| Formula | Symmetry | Theory | Smallest vertical gap relative to the band gap E_g, both from DD-r2SCANH [eV] |
|---|---|---|---|
| HfCaF6 | Fm-3m | DD-r2SCANH with spin-orbit coupling | 0.00 |
| GaY2TlS4 | R-3m | DD-r2SCANH with spin-orbit coupling | 1.00 |
| beta-PtO2 | Pnnm | DD-r2SCANH with spin-orbit coupling | 0.22 |
| Ca4BiO10B3 | Cm | DD-r2SCANH with spin-orbit coupling | 0.68 |
| ZrSr2O4 | Pbca | DD-r2SCANH with spin-orbit coupling | 0.06 |
| CuRbSe | Cmcm | DD-r2SCANH with spin-orbit coupling | 0.04 |
| Na2MgSiS4 | Pc | DD-r2SCANH | 0.25 |
| AgAlTe2 (silver aluminum telluride) | P-4m2 | DD-r2SCANH with spin-orbit coupling | 0.00 |
| MnZrNaH6 | P3m1 | DD-r2SCANH with spin-orbit coupling | 0.12 |
| AuSiP | R3m | DD-r2SCANH with spin-orbit coupling | 0.06 |
| TlSeH | I4/m | DD-r2SCANH with spin-orbit coupling | 0.00 |
| Mo3Zn2O8 | P63mc | DD-r2SCANH with spin-orbit coupling | 0.00 |
| CuNa2P | Cmcm | DD-r2SCANH with spin-orbit coupling | 0.20 |
| LiBiO2 | P2/c | DD-r2SCANH with spin-orbit coupling | 0.07 |
| PaScBa2O6 | I4/m | DD-r2SCANH with spin-orbit coupling | 0.06 |
| PdK2P2 | Cmcm | DD-r2SCANH with spin-orbit coupling | 0.07 |
| Y2CaSe4 | P2/m | DD-r2SCANH with spin-orbit coupling | 0.00 |
| scheelite-type barium tungstate | - | DD-r2SCANH with spin-orbit coupling | 0.06 |
| WMg3O6 | R3 | DD-r2SCANH with spin-orbit coupling | 0.14 |
| Pb5Ba3S8 | P1 | DD-r2SCANH with spin-orbit coupling | 0.00 |
| AcBO3 | P21/m | DD-r2SCANH with spin-orbit coupling | 0.30 |
| HgAgNO3 | Imm2 | DD-r2SCANH with spin-orbit coupling | 0.08 |
| Hg6PF9Te4 | R3 | DD-r2SCANH with spin-orbit coupling | 0.00 |
| TaTl3O4 | Imm2 | DD-r2SCANH with spin-orbit coupling | 0.52 |